First-principles data

Compound; Symmetry; Case; Theory; Remark; Result
ordered Hf₀.₅Zr₀.₅O₂; Pc; Mg replacing Hf (Mg_{Hf}), polar orthorhombic phase, Hf and Zr in alternate (001) planes, charge -1, spin 1/2, about C1 symmetry, nucleus: O with 2 Hf at 2.03 to 2.21 Å and 1 Zr at 2.17 Å, 2.6 Å from the atom with the most spin; DD-PBE0 on HSE06 geometries; -; "isotropic hyperfine interaction with the oxygen-17 nucleus -12.9 MHz; A_dip(¹⁷O) (A∥ = A_iso + 2A_dip) -13.2 MHz; e²qQ/h for ¹⁷O 1.88 MHz; Voronoi atomic spin population ρ 0.075 electrons"
InGaZnO₄ (IGZO); P2/m; Ta replacing Ga (Ta_{Ga}), with its cations ordered, in its lowest form at each charge; HSE; not checked against measurements; "algebraically smallest eigenvalue of P_ij, the elastic dipole tensor, in the +2 charge state with E_F at the valence-band edge (positive if the crystal expands) 6.0 eV; elastic dipole tensor, middle principal component, q = +2, E_F at VBM, positive if the defect expands the lattice 8.9 eV; P_max(q = +2, E_F = E_VBM), largest eigenvalue of the elastic dipole tensor (positive = expansion) 19.2 eV"
a single Cu adatom on Ru(0001) with Co in a quarter of its top layer; -; -; RPBE; "not checked against measurements; the added element's arrangement is assumed"; lowest hopping diffusion barrier 0.107 eV
CoAl (cobalt aluminide); Pm3̄m; self-supporting film (orientation (110), thickness 0.8 nm), 4 atomic layers; GGA-PBEsol; not checked against measurements; "E − E_bulk per atom at 0 K 0.430 eV/atom; excess energy per unit nominal surface area at 0 K 2.44 J/m²"
the gas-phase dissociation SeOBr2 → SeBr2 + O; -; -; r2SCAN-D4//ωB97X-D3(BJ); not checked against measurements; 0 K bond dissociation energy 3.86 eV
OH-terminated α-cristobalite SiO₂(101) bearing 4.9 single Si–OH groups per square nanometer; -; "surface O atom (bonded to Si, and to Al of the adsorbate; 0.3 Å below the adsorbate-free surface's top heavy atom) beside the adsorbed product of the step O-AlMe(OiPr)* + O3 → O-Al(OiPr)(CH2-OOOH)* (earlier: AlMe2(OiPr) monomer binds at O-H and loses Me as CH4), coverage 0.61 per nm²"; HSE06 ΔSCF on r2SCAN+rVV10 geometries; "its lab check passed, but had no case like this; the product may have lower forms"; "O 1s XPS peak position on a binding-energy scale zeroed at the adsorbate-free surface's vacuum level and calibrated with one measured line 536.89 eV; O 1s CLS relative to the substrate component -1.06 eV"
SiOCH(CH₃)₂–TiSi₂(131) adsorption system (Strukturbericht C54 substrate, Si/Ti termination, Miller indices in the a < b < c setting); -; -; RPBE//rev-vdW-DF2; the same calculation in rev-vdW-DF2 missed its lab check; energy of formation from CH₄(g), H₂O(g), SiH₄(g) and H₂(g) 1.31 eV
a free-standing (001) film of 6 cation layers cut from non-polar orthorhombic (Pbcn) HfO2; -; indexed on a 4.9 × 5.7 × 5.2 Å cell, with 1 H2O taken up on each face per 28 Å² cell; r2SCAN on r2SCAN+rVV10 geometries; "not checked against measurements; sensitive to the arrangement of H"; vacuum-level difference ΔE_vac between the two sides (absolute value) 0.01 eV
corundum (alumina); -; N-Cl pair (N_{O}–Cl_{O}), charge 0; r²SCAN; such values missed their lab check; "initial-state O 1s core-level binding energy shift relative to the pristine crystal for an atom 3.5 Å from the defect center 0.13 eV; initial-state ΔE_B(O 1s), defective minus perfect crystal, for a single atom 3.6 Å from the defect centre (lower signed value of 2 site types there) -0.19 eV; O 1s BE(defective) − BE(pristine), initial state only, single atom, higher-valued of 2 kinds of site at 3.6 Å from the defect centre 0.14 eV; initial-state O 1s core-level binding energy shift relative to the pristine crystal for an atom 4.1 Å from the defect center 0.29 eV; initial-state O 1s core-level binding energy shift relative to the pristine crystal for an atom 4.8 Å from the defect center 0.35 eV"
the fourth transition state in the aqueous cleavage of the Si-O bond of SiF3-OSi(OH)3 (a cluster model of SiO2) by H2SO4; -; "3 further explicit waters, etchant at 1 mol/L, its parts already together, associative path; at this point: Si-O breaks"; B3LYP-D4/C-PCM; -; "Si(central)–O(leaving) bond length 3.094 Å; imaginary-mode frequency ν_i (magnitude) 39 cm⁻¹"
otherwise hydrogen-terminated Si(001) 2x1 surface with non-rebonded SB-type steps; -; "reaction SiH2(g) → SiH2* (addition to dangling bonds; the Si atom bridges the two sites) at two neighbouring atoms of a step's edge (bare Si and bare Si), 4.73 nm² cell"; r2SCAN+rVV10; -; "d_Si–Si in the final state (FS), shorter of two bonds formed 2.41 Å; length after reaction of the longer of the two Si-Si bonds formed 2.41 Å"
aqueous [Zn(NH3)2(OH)(H2O)2]⁺; -; trigonal bipyramidal, singlet; B3LYP-D4/C-PCM with no outer waters; -; "Zn–NH3 bond length 2.069 Å; d(Zn–OH) 1.925 Å; shortest Zn–O(water) distance 2.285 Å; longest Zn–O(H2O) bond 2.315 Å"